## RbNaBr$_2$ in P4/nmm
GGA-PBEsol results
volume per atom: 36 Å^3/atom

## Ti$_2$PtAl$_3$ in P3m1
MS-PBEl results
volume per atom: 16 Å^3/atom

## GaAl$_4$AsSb$_4$ in R3m
r²SCAN results
volume per atom: 28 Å^3/atom

## W2Mo2Si7Ge in I4mm, at 1.5 GPa
optPBE-vdW results
volume per atom: 14 Å^3/atom

## InGa$_3$N$_2$As$_2$ in P3m1
PET-OMat-S (machine-learned potential) results
volume per atom: 18 Å^3/atom

## GaSnSb in P-3m1, ε_[1-100] = +1.5%, uniaxial
r²SCAN results
volume per atom: 32 Å^3/atom

## W$_2$RuCuAl$_8$ in P312
DFT-LDA results
volume per atom: 14 Å^3/atom

## BaIrAsO$_6$ in P312
r²SCAN+rVV10 results
volume per atom: 14 Å^3/atom